{"formula": "TlTa6S4", "sg": "P21/c", "xc": "r²SCAN", "modulus of rigidity (G) [GPa]": 25, "Young's modulus [GPa]": 64}
{"formula": "Ti3Fe3AlSb3", "sg": "Imm2, no. 44", "xc": "r²SCAN", "modulus of rigidity (G) [GPa]": 67, "Young's modulus [GPa]": 175}
{"formula": "Li4Ni(PO4)2", "sg": "P21/c, no. 14", "xc": "r²SCAN+U", "modulus of rigidity (G) [GPa]": 29, "Young's modulus [GPa]": 72}
{"formula": "AgHgVO4", "sg": "Pnma", "xc": "r²SCAN", "modulus of rigidity (G) [GPa]": 15, "Young's modulus [GPa]": 41}
{"formula": "Ba2Hf6N9", "sg": "P-31m", "xc": "r²SCAN", "modulus of rigidity (G) [GPa]": 93, "Young's modulus [GPa]": 233}
{"formula": "LaPS", "sg": "Pnma, no. 62", "xc": "r²SCAN+rVV10", "modulus of rigidity (G) [GPa]": 46, "Young's modulus [GPa]": 114}
{"formula": "CsSc2ThAsTe3", "sg": "R3m, no. 160", "xc": "r²SCAN", "modulus of rigidity (G) [GPa]": 26, "Young's modulus [GPa]": 66}
{"formula": "HfMo7", "sg": "Im-3m", "xc": "r²SCAN", "modulus of rigidity (G) [GPa]": 108, "Young's modulus [GPa]": 283}